{"formula": "triclinic I₂S₂Zr", "sg": "P1̄", "xc": "rVV10", "E_f [eV per atom]": -1.2}
{"formula": "tetragonal Co₃Fe", "sg": "I4/mmm", "xc": "r2SCAN", "E_f [eV per atom]": 0.0}
{"formula": "GaSiO3", "sg": "P-31m", "xc": "HSE06", "E_f [eV per atom]": -2.4}
{"formula": "tetragonal CoTi₂", "sg": "I4/mmm", "xc": "PBEsol", "E_f [eV per atom]": -0.3}
{"formula": "hexagonal NSnTi₂", "sg": "P6₃/mmc", "xc": "HSE06", "remark": "doubtful: it includes the strain energy of another functional's geometry", "E_f [eV per atom]": -1.1}
{"formula": "monoclinic Pt₂SSe₇Sn₂", "sg": "Cm", "xc": "r2SCAN+rVV10", "E_f [eV per atom]": -0.5}
{"formula": "orthorhombic AlAu₂B₄SiV₈", "sg": "Imm2", "xc": "r2SCAN+D3(BJ)", "E_f [eV per atom]": -0.3}
{"formula": "CuAgIn2Sb2S8", "sg": "Imm2", "xc": "PET-OMat-S (machine-learned potential)", "E_f [eV per atom]": -0.3}
{"formula": "rhombohedral As₂IrLa", "sg": "R3̄m", "xc": "r2SCAN+SOC", "remark": "doubtful: it includes the strain energy of another functional's geometry", "E_f [eV per atom]": -1.0}
{"formula": "monoclinic Cs₂K₂Na₄SeTe₃", "sg": "Pm", "xc": "PBEsol", "E_f [eV per atom]": -1.0}
{"formula": "tetragonal HgMg₂Se₅Zn₂", "sg": "I4̄m2", "xc": "r2SCAN", "E_f [eV per atom]": -1.0}
{"formula": "HfTiMoNi", "sg": "P4mm", "xc": "r2SCAN", "E_f [eV per atom]": -0.2}
{"formula": "cubic Pd₇Te", "sg": "Fm3̄m", "xc": "HSE06", "E_f [eV per atom]": -0.2}
{"formula": "monoclinic NbNi₄Si₄Ta₃", "sg": "Pm", "xc": "PBEsol", "E_f [eV per atom]": -0.8}
{"formula": "Ta4Co5", "sg": "I4/mmm", "xc": "PBEsol", "E_f [eV per atom]": -0.2}
{"formula": "pyrite-type N₂Si", "xc": "LDA", "remark": "doubtful: it includes the strain energy of another functional's geometry", "E_f [eV per atom]": -1.0}